With EV93, we obtain for radium substituting for rubidium (Ra_{Rb}) in tetragonal RbCuO (I4/mmm) (1/12 substitution) (remark: doubtful: the moment doesn't fit the electron count, so bands are partly filled on this k-mesh) a net spin moment of the cell of 0.775 μB and a largest spin moment on one atom of 0.031 μB.

Calculations on titanium substituting for indium (Ti_{In}) in tetragonal AgInSe2 (1/8 substitution) with GGA-PBEsol (remark: doubtful: the moment doesn't fit the electron count, so bands are partly filled on this k-mesh) yield a net spin moment of the cell of 0.778 μB and a largest spin moment on one atom of 0.579 μB.

With GGA-PBEsol, we obtain for Mn substituting for Ni in PdCo2NiGe2 (P3m1) (1 in 6) (remark: doubtful) a net spin moment of the cell of 6.084 μB.

Calculations on indium substituting for calcium (In_{Ca}) in cubic Ca4Al6O13 (I-43m) (1/8 substitution) with rSCAN yield a net spin moment of the cell of 1 μB and a largest spin moment on one atom of 0.299 μB.

With DFT-LDA, we obtain for ruthenium substituting for aluminum (Ru_{Al}) in 2H-AlN (1/36 substitution) a net spin moment of the cell of 1 μB and a largest spin moment on one atom of 0.555 μB.

With r²SCAN, we obtain for Lu substituting for V in VPt3 (Pm-3m) (1 in 8) (remark: doubtful) a net spin moment of the cell of 8.646 μB.

With TASK, we obtain for silver substituting for palladium (Ag_{Pd}) in orthorhombic BaPdCl4 (Pbcn) (1/4 substitution) a net spin moment of the cell of 1.01 μB and a largest spin moment on one atom of 0.376 μB.

Calculations on bismuth substituting for selenium (Bi_{Se}) (site 2 of 2) in trigonal Pb3SSeTe (P3m1) (1/6 substitution) with r2SCAN+rVV10 (remark: doubtful) yield a net spin moment of the cell of 0.127 μB and a largest spin moment on one atom of 0.036 μB.

With r²SCAN, we obtain for cobalt substituting for copper (Co_{Cu}) in tetragonal AgCu2PSe4 (I-42m) (1/8 substitution) a net spin moment of the cell of 2.073 μB and a largest spin moment on one atom of 2.035 μB.

Calculations on arsenic substituting for silicon (As_{Si}) in reidite (ZrSiO4) (1/4 substitution) with r²SCAN yield a net spin moment of the cell of 1 μB and a largest spin moment on one atom of 0.187 μB.

With WC, we obtain for nickel substituting for cadmium (Ni_{Cd}) in cinnabar CdTe (P3_121) (x_Ni = 8.33%) (remark: doubtful: the moment doesn't fit the electron count, so bands are partly filled on this k-mesh) a net spin moment of the cell of 1.111 μB and a largest spin moment on one atom of 0.700 μB.

With rev-vdW-DF2, we obtain for a neutral hydrogen vacancy (V_{H}) (site 3 of 5) in monoclinic C6NH6Br3 (P2_1/m) (32-atom host supercell) a net spin moment of the cell of 1 μB and a largest spin moment on one atom of 0.457 μB.

With HSE, we obtain for lead substituting for iridium (Pb_{Ir}) (site 2 of 2) in tetragonal FeIr3 (P4/mmm) (1/24 substitution) (remark: doubtful) a net spin moment of the cell of 1.446 μB.

Calculations on monoclinic Mg8O2AsS5 (Cm) (pair in the far arrangement) with GGA-PBEsol yield a net spin moment of the cell of 2 μB, a largest spin moment on one atom of 0.430 μB and an interaction energy of the pair (negative for attraction) of 0.057 eV.

Calculations on Fe substituting for Mn in MnS (I-4m2) (1 in 16) with v2-sregTM yield a net spin moment of the cell of 1.007 μB and a largest spin moment on one atom of 4.158 μB.

With MS-PBEl, we obtain for titanium substituting for vanadium (Ti_{V}) (7-fold site) in orthorhombic NiV2O6 (Amm2) (1/8 substitution) a net spin moment of the cell of 7 μB and a largest spin moment on one atom of 1.625 μB.

With r²SCAN, we obtain for gadolinium substituting for scandium (Gd_{Sc}) in thortveitite-type Sc2Si2O7 (1/8 substitution) a net spin moment of the cell of 7 μB and a largest spin moment on one atom of 6.752 μB.

Calculations on selenium substituting for aluminum (Se_{Al}) in delafossite CuAlO2 (R-3m) (1/7 substitution) with optB88-vdW yield a net spin moment of the cell of 0.999 μB and a largest spin moment on one atom of 0.405 μB.

With r²SCAN, we obtain for a neutral Ga vacancy in GaSi3C3N (Pm) (32-atom cell) a net spin moment of the cell of 2.969 μB and a largest spin moment on one atom of 0.511 μB.

With r²SCAN, we obtain for Sn substituting for Ru in BiRuF6 (R-3) (1 in 4) a net spin moment of the cell of 2 μB and a largest spin moment on one atom of 0.490 μB.

Calculations on a neutral As vacancy (next to 3 Al and 1 In) in InAl3As4 (I212121) (32-atom cell) with HSE (remark: doubtful) yield a net spin moment of the cell of 0.000 μB and a largest spin moment on one atom of 0.000 μB.

With r2SCAN+D3(BJ), we obtain for tin substituting for antimony (Sn_{Sb}) (site 1 of 4) in rhombohedral Al7P2AsSb4 (R3m) (1/16 substitution) (remark: doubtful: the moment doesn't fit the electron count, so bands are partly filled on this k-mesh) a net spin moment of the cell of 0.556 μB and a largest spin moment on one atom of 0.094 μB.

With GGA-PBEsol, we obtain for a neutral H vacancy (site 1 of 2) in K4H3Cl (Cmmm) (48-atom cell) a net spin moment of the cell of 1 μB and a largest spin moment on one atom of 0.025 μB.

With r2SCAN+rVV10, we obtain for a neutral sodium vacancy (V_{Na}) (site 1 of 2) in monoclinic Na3BS3 (C2/c) (28-atom host supercell) a net spin moment of the cell of 1 μB and a largest spin moment on one atom of 0.093 μB.